Formula; Case; Functional; Remark; Result
perovskite-structured CaHfO3; orthorhombic Pnma, zero stress; r2SCAN+rVV10; not checked against measurements; "mean calcium–ligand distance 2.443 Å; effective coordination number (ECoN) of Ca 6.4; mean hafnium–ligand distance 2.079 Å; effective coordination number (ECoN) of Hf 6"
CaTiO3 ilmenite; R-3 phase, no external stress; r2SCAN+rVV10; "not checked against measurements; the ilmenite-type cell's phonons weren't tested"; "mean calcium–ligand distance 2.327 Å; effective coordination number (ECoN) of Ca 5.8; mean titanium–ligand distance 1.947 Å; effective coordination number (ECoN) of Ti 5.4"
Ruddlesden-Popper Ca2HfO4; (001) film at +2% biaxial strain, space group Pbca; r2SCAN+rVV10; not checked against measurements; "mean calcium–ligand distance 2.370 Å; minimum first-shell bond length R_min of Ca 2.234 Å; effective coordination number (ECoN) of Ca 5.2; maximum atomic displacement of Ca relative to its ideal position 0.34 Å; mean hafnium–ligand distance 2.100 Å; minimum first-shell bond length R_min of Hf 2.061 Å"
8-formula-unit perovskite CaTiO3 cell containing 1 Y in place of Ti and 1 H on interstitial sites; lowest in energy of the arrangements tried, cell shape and volume relaxed, space group P1; r2SCAN+rVV10; not checked against measurements; "mean calcium–ligand distance 2.449 Å; minimum first-shell bond length R_min of Ca 2.264 Å; effective coordination number (ECoN) of Ca 7.1; maximum atomic displacement of Ca relative to its ideal position 0.45 Å; mean titanium–ligand distance 1.938 Å; minimum first-shell bond length R_min of Ti 1.823 Å"
(Nb, N) co-substituted perovskite CaTiO3 (1 Nb on Ti sites and 1 N on O sites per 8 formula units); lowest in energy of the arrangements tried, cell shape and volume relaxed, space group P1; r2SCAN+rVV10; not checked against measurements; "mean calcium–ligand distance 2.464 Å; minimum first-shell bond length R_min of Ca 2.290 Å; effective coordination number (ECoN) of Ca 7.5; maximum atomic displacement of Ca relative to its ideal position 0.29 Å; mean titanium–ligand distance 1.955 Å; minimum first-shell bond length R_min of Ti 1.894 Å"
Ca-doped rock-salt MgO (2 Ca replacing Mg in 16 formula units); one quasi-random cell, stress-free, space group Fmmm; r2SCAN+rVV10; not checked against measurements; "mean calcium–ligand distance 2.242 Å; minimum first-shell bond length R_min of Ca 2.224 Å; effective coordination number (ECoN) of Ca 6; maximum atomic displacement of Ca relative to its ideal position 0.02 Å; mean magnesium–ligand distance 2.119 Å; minimum first-shell bond length R_min of Mg 2.021 Å"
layered Ruddlesden-Popper perovskite Ca4Hf3O10; P21/c phase, no external stress; r2SCAN+rVV10; "not checked against measurements; the Ruddlesden-Popper cell can't hold tilts that may lower it"; "mean calcium–ligand distance 2.403 Å; minimum first-shell bond length R_min of Ca 2.248 Å; effective coordination number (ECoN) of Ca 5.8; maximum atomic displacement of Ca relative to its ideal position 0.33 Å; mean hafnium–ligand distance 2.080 Å; minimum first-shell bond length R_min of Hf 2.054 Å"